{"formula": "Ti₂GeO₆", "sg": "C222", "xc": "vdW-DF-cx", "mean electron mass [m_e]": 3.01}
{"formula": "ordered LuTa₀.₅Nb₀.₅O₄", "sg": "P2", "xc": "PBEsol", "remark": "doubtful", "mean electron mass [m_e]": 2.39}
{"formula": "ordered In₀.₄Ga₀.₄Al₀.₂As₀.₈P₀.₂", "sg": "Cm", "xc": "PBEsol+D3(BJ)", "mean electron mass [m_e]": 0.04}
{"formula": "WMoSe4", "sg": "Cc", "case": "sheet, 2 layers", "xc": "PBE+D3(BJ)", "remark": "doubtful", "mean electron mass [m_e]": 0.64}